| formula | case | theory | remark | result |
|---|---|---|---|---|
| film of La₂BiO₂(103) on Li₂S(110) | - | r2SCAN+rVV10 | - | shortest nearest-neighbor distance across the interface 1.91 Å; interface dipole barrier -0.10 eV |
| monolayer MoS2 on NbC(100) | - | r2SCAN+rVV10 | - | unrelaxed W_sep 0.739 J m-2; interface distance d 2.95 Å; contact work function 3.700 eV; ΔE_vac on adding the sheet 0.721 eV |
| P-4m2 InGaAs2(100) [zincblende (110)] on F-43m InAs(110) | - | HSE06 hybrid DFT | not checked against measurements | valence band offset of InGaAs₂ with respect to InAs 0.03 eV; conduction band offset of InGaAs₂ with respect to InAs 0.33 eV |
| As in place of Si at the interface of CoSi2(001) on Si(001), with half a plane of Co | 1.69×10¹⁴ per cm² | HSE06 hybrid DFT | a nearly equal site gives another shift; an idealized interface; the same calculation in r2SCAN failed its lab check | Δφ_Bn, doped minus clean interface -0.31 eV |
| MoNi4 on AlN(10-10) | - | r2SCAN with HSE06 band edges | this method failed its lab check | Schottky barrier height for electrons 3.06 eV; Schottky barrier height for holes 2.55 eV |
| film of InGaP₂(100) [zincblende (110)] on CuInS₂(110) | - | r2SCAN+rVV10 | - | ideal work of separation 1.57 J m-2; distance between the closest film and substrate atoms 2.23 Å; interface dipole potential step -0.33 eV |
| Si(111) covered by Nb₃Ge | - | r2SCAN meta-GGA | - | interfacial energy per unit area (γ_int) 0.10 J m-2 |
| R-3c Ni3C(01-12) on P-1 HfZrO4(101) [baddeleyite (-101)] | - | r2SCAN+rVV10 | this method failed a lab check: work of separation | work of separation W_sep 1.76 J m-2 |
| ScPt(111)/RuS₂(100) stack | - | r2SCAN+rVV10 with HSE06 band edges | this method failed a lab check: a barrier's change between two metals on one substrate | Schottky barrier height for electrons 0.29 eV; Schottky barrier height for holes 1.46 eV |
| P63/mmc Hf(10-11) on C2/m Ga4GeO8(001) | - | r2SCAN+rVV10 with HSE06 band edges | this method failed a lab check: a barrier's change between two metals on one substrate | Schottky barrier height for electrons 0.37 eV; Schottky barrier height for holes 3.88 eV |
| interface between a-Ga₀.₅Si₀.₅O₁.₀₇N₀.₄₆ and InSb | - | dielectric-dependent PBE0 | a learned potential made the glass; this method failed its lab check | calculated electronic band gap of the insulating layer 5.293 eV |
| film of GaAs(110) on KErS₂(101̄4) | - | r2SCAN+rVV10 | - | work of separation W_sep 0.53 J m-2; shortest nearest-neighbor distance across the interface 2.43 Å; interface dipole barrier 1.29 eV |
| crystalline NbAlC₂ deposited on a-HfSiO₄ | - | r2SCAN with HSE06 band edges | a learned potential made the glass; doubtful | Schottky barrier height for holes 4.744 eV |
| film of NbAs(103) on WS₂(0001) | - | r2SCAN+rVV10 | this method failed a lab check: work of separation | work of separation W_sep 0.34 J m-2 |
| film of V₂B₃(010) on hexagonal CdSe(101̄0) | - | r2SCAN+rVV10 | - | shortest nearest-neighbor distance across the interface 2.42 Å; interface dipole barrier -0.53 eV |
| Cd₂SeTe(001) covered by Ta | - | r2SCAN with HSE06 band edges | this method failed a lab check: a barrier's change between two contacts on one III–V crystal; this method failed a lab check: a barrier's change between two nitrides or other such compounds on Si or Ge | Schottky barrier height for electrons 0.24 eV; Schottky barrier height for holes 0.85 eV |